## CaAuHg₃ [I4mm, No. 107]
r²SCAN results
calculated band gap E_g: 0.00 eV

## BaMgZnAl [F4̄3m, No. 216], under 1.5 GPa
r²SCAN results
volume: 25.1 Å^3/atom

## Sc₃Zr [Pm3̄m, No. 221]
r²SCAN results
remark: doubtful
electron-phonon coupling strength λ: 0.963
conduction-electron mean free path at 300 K: 1.179 nm

## ZnPbSn₂P₃Sb [P1, No. 1], biaxially strained by +1% in the (100) plane
PET-OMAD-S (machine-learned potential) results
remark: without LO-TO splitting
ω_max(Γ): 323 cm-1

## AlGa2PSb2 [Cm]
HSE06 results
volume: 26.1 Å^3/atom

## Mg₂La₃In [Cmmm, No. 65]
optB88-vdW results
volume: 30.7 Å^3/atom

## La₂AuZn₃ [Pmm2, No. 25]
r²SCAN results
volume: 23.1 Å^3/atom

## rock-salt ZnO [Fm-3m], +1.5% uniaxial strain along [001], other dimensions held
GGA-PBEsol results
strain-induced change in total energy: 0.948 meV per atom
stress along the uniaxial loading direction (positive for tension): 3.554 GPa

## LaPtN [P42/mmc]
r²SCAN results
ρλ figure of merit for c-axis transport: 65.36 10⁻¹⁶ Ω m²

## Cs₂SrCdCl₆ [Fm3̄m, No. 225], +1.6% biaxial strain parallel to (110), zero out-of-plane strain
PBEsol+D3 results
calculated E_g^dir: 4.093 eV

## Mn3WB8 [Fmmm]
optB88-vdW results
remark: doubtful: it includes the strain energy of another functional's geometry
ΔE_f: -0.17 eV per atom

## ScHf₄N₄ [I4/m, No. 87]
PET-OMat-S (machine-learned potential) results
polycrystalline shear modulus in the Voigt-Reuss-Hill approximation: 125.3 GPa
VRH Young's modulus: 310.4 GPa
elastic stiffness constant C11: 350.0 GPa
elastic stiffness constant C12: 122.9 GPa
elastic stiffness constant C13: 97.50 GPa
elastic stiffness constant C33: 454.5 GPa